Formula; Case; Method; Remark; Result
rutile TiO2 with 1 Al for Ti and 1 Sb for Ti in 16 formula units; lowest arrangement found, stress-free, space group Fmm2; r2SCAN+rVV10; not checked against measurements; "average bond length dav of Ti 1.953 Å; minimum Ti bond distance d_min 1.878 Å; Ti effective coordination number 6; largest titanium shift from the ideal position 0.10 Å; average bond length dav of Sb 1.978 Å; minimum Sb bond distance d_min 1.973 Å"
rutile TiO2 with 1 Al for Ti and 1 Ta for Ti in 8 formula units; lowest arrangement found, (110) film at -2% biaxial strain, space group Cm; r2SCAN+rVV10; "not checked against measurements; for one orientation of the dopants"; "average bond length dav of Ti 1.923 Å; minimum Ti bond distance d_min 1.794 Å; Ti effective coordination number 5.7; largest titanium shift from the ideal position 0.23 Å; average bond length dav of Al 1.897 Å; minimum Al bond distance d_min 1.879 Å"
rutile TiO2 with 2 Al for Ti and 2 interstitial Li in 8 formula units; lowest arrangement found, stress-free, space group C2; r2SCAN+rVV10; not checked against measurements; "average bond length dav of Ti 1.930 Å; minimum Ti bond distance d_min 1.826 Å; Ti effective coordination number 5.2; largest titanium shift from the ideal position 0.28 Å; average bond length dav of Al 1.892 Å; minimum Al bond distance d_min 1.840 Å"
rutile cell of 8 TiO2 formula units with 2 Ti replaced with Y and 1 O atom removed; lowest-energy configuration found, (101) film coherently strained to IrO2, space group P1; r2SCAN+rVV10; "not checked against measurements; the rutile cell is partly reconstructed"; "average bond length dav of Ti 1.898 Å; minimum Ti bond distance d_min 1.761 Å; Ti effective coordination number 4.9; largest titanium shift from the ideal position 0.84 Å; average bond length dav of Y 2.292 Å; minimum Y bond distance d_min 2.153 Å"
rutile-type TiO2; (110) film strained 50% of the way to the lattice of WO2, space group Imma; r2SCAN+rVV10; not checked against measurements; "average bond length dav of Ti 1.939 Å; minimum Ti bond distance d_min 1.849 Å; Ti effective coordination number 5.7; largest titanium shift from the ideal position 0.16 Å; largest oxygen shift from the ideal position 0.01 Å"
Sn-substituted rutile TiO2 (1 Sn_Ti per 8-f.u. cell); biaxially strained (110) film, ε = -2%, space group C2/m; r2SCAN+rVV10; not checked against measurements; "average bond length dav of Ti 1.932 Å; minimum Ti bond distance d_min 1.850 Å; Ti effective coordination number 5.8; largest titanium shift from the ideal position 0.15 Å; average bond length dav of Sn 2.021 Å; minimum Sn bond distance d_min 1.988 Å"
rutile TiO2 with 1 Zr for Ti in 8 formula units; (110) film at 0% biaxial strain, space group C2/m; r2SCAN+rVV10; "not checked against measurements; for one orientation of the dopants"; "average bond length dav of Ti 1.953 Å; minimum Ti bond distance d_min 1.873 Å; Ti effective coordination number 5.8; largest titanium shift from the ideal position 0.15 Å; average bond length dav of Zr 2.072 Å; minimum Zr bond distance d_min 2.060 Å"
α-PbO2-type TiO2 with 1 Y and 1 Ta both substituting for Ti per 8 formula units; most stable arrangement identified, C2 cell fully relaxed at 0 GPa; r2SCAN+rVV10; "not checked against measurements; the α-PbO2-type cell is partly reconstructed; the α-PbO2-type cell's phonons weren't tested"; "average bond length dav of Ti 1.940 Å; Ti effective coordination number 5.6; average bond length dav of Ta 2.078 Å; Ta effective coordination number 6.8; average bond length dav of Y 2.287 Å; Y effective coordination number 7"